DFT results

compound; space group; method; remark; mean Fermi velocity [10⁵ m/s]
MoSiC2; P3m1; r2SCAN; -; 3.829
cubic LaPb3; Pm-3m, No. 221; PBEsol; doubtful; 5.219